Calculated properties

formula	symmetry	theory	remark	result
Zr₆ScN₈	Fm3̄m, cubic	r2SCAN meta-GGA	-	ρ_calc 6.25 g/cm3; E_compound − E_competing phases 28 meV atom⁻¹; cohesive energy E_c 6.99 eV per atom; DOS at E_F 0.16 per eV per atom
cubic Cu₃TaSe₄(100) on top of orthorhombic SrBi₂Ta₂O₉(100)	-	r2SCAN+rVV10 with HSE06 band edges	-	VBO (Cu₃TaSe₄ relative to SrBi₂Ta₂O₉) 2.77 eV; CBO (Cu₃TaSe₄ relative to SrBi₂Ta₂O₉) 1.43 eV
WTe3O12	P-1	r2SCAN+rVV10	-	rigidity modulus 116 GPa; Young's modulus of elasticity 254 GPa
a-HfSiO₄ covered by PtTi	-	r2SCAN with HSE06 band edges	a learned potential made the glass; doubtful	Schottky barrier height for holes 4.75 eV